Simulation summary

crystal; space group; case; functional; remark; result
monoclinic HfO2; P21/c; Ca on Hf's site, charge -2; r²SCAN; such values missed their lab check; "initial-state O 1s BE shift vs. pristine bulk (one atom at 2.2 Å from the defect center, lower-valued of 2 distinct environments there) -1.06 eV; initial-state O 1s core-level binding energy shift relative to the pristine crystal for an atom 2.2 Å from the defect center (higher value of 2 inequivalent site types at that distance) -0.96 eV; initial-state O 1s core-level shift (CLS) in binding energy vs. pristine bulk, mean over 2 atoms 2.3 Å from the defect centre -0.84 eV; oxygen 1s initial-state chemical shift in binding energy, referenced to the perfect lattice and averaged over the 2 atoms in the lower-valued of 2 distinct sets lying 2.4 Å from the centre of the defect -0.83 eV; initial-state O 1s core-level binding energy shift relative to the pristine crystal for an atom 2.4 Å from the defect center (higher value of 2 inequivalent site types at that distance) -0.68 eV; defect-induced change in the 1s binding energy of one oxygen atom 3.6 Å from the center of the defect (initial-state model, relative to the perfect crystal) -0.41 eV"
quartz (silica); P3221, trigonal; Si-site Hf paired with the Si vacancy, defect charge of 0; r²SCAN; such values missed their lab check; "initial-state O 1s core-level binding energy shift relative to the pristine crystal for an atom 3.1 Å from the defect center (higher value of 2 inequivalent site types at that distance) -0.54 eV; defect-induced change in the 2p binding energy of one silicon atom 3.2 Å from the center of the defect (initial-state model, relative to the perfect crystal) 0.65 eV; defect-induced change in the 2p binding energy of one silicon atom 3.3 Å from the center of the defect (initial-state model, relative to the perfect crystal) -0.53 eV; defect-induced change in the 2p binding energy of one silicon atom 3.4 Å from the center of the defect (initial-state model, relative to the perfect crystal) 0.53 eV; defect-induced change in the 1s binding energy of one oxygen atom 3.6 Å from the center of the defect (initial-state model, relative to the perfect crystal) 0.19 eV; defect-induced change in the 1s binding energy of one oxygen atom 3.7 Å from the center of the defect (initial-state model, relative to the perfect crystal) 0.37 eV"
monoclinic zirconium dioxide; P21/c, monoclinic; Zr-site Ga paired with the O vacancy, defect charge -1, O site with CN = 3, host d(O–Zr) = 2.05–2.16 Å; r²SCAN; such values missed their lab check; "defect-induced change in the 1s binding energy of one oxygen atom 2.3 Å from the center of the defect (initial-state model, relative to the perfect crystal) -0.16 eV; initial-state O 1s BE shift vs. pristine bulk (one atom at 2.4 Å from the defect center, lower-valued of 2 distinct environments there) -0.37 eV; initial-state O 1s core-level binding energy shift relative to the pristine crystal for an atom 2.4 Å from the defect center (higher value of 2 inequivalent site types at that distance) -0.17 eV; defect-induced change in the 1s binding energy of one oxygen atom 2.7 Å from the center of the defect (initial-state model, relative to the perfect crystal) 0.04 eV; defect-induced change in the 1s binding energy of one oxygen atom 2.9 Å from the center of the defect (initial-state model, relative to the perfect crystal) -0.51 eV; initial-state O 1s BE shift vs. pristine bulk (one atom at 3.0 Å from the defect center, lower-valued of 2 distinct environments there) 0.00 eV"